DFT results

Crystal; System; Theory; Remark; Result
Ta-substituted 2H-MoS2 (P63/mmc, 4.17% of Mo replaced, N_Ta = 7.7×10²⁰ cm⁻³); bulk layered crystal, periodic array of neutral dopants, at the undoped r2SCAN+rVV10 lattice, no spin-orbit coupling; TASK on r2SCAN+rVV10 geometries; not checked against measurements; E_VBM − EF of the pure host at equal hole concentration with a homogeneous compensating background charge 0.399 eV
amorphous HfO2 with 6.7 OH/nm²; reaction OH* + FC6H4NH2 → C6H5FN* + H2O, 1.19 nm² cell; r2SCAN+rVV10; one patch of a glass that a learned potential made; "dTS(H–O) of the bond formed in the reaction 1.11 Å; dTS(Hf–N) of the bond formed in the reaction 2.29 Å; dTS(N–H) of the bond cleaved in the reaction 1.44 Å; lower limit of the transition-state imaginary frequency 363 cm⁻¹"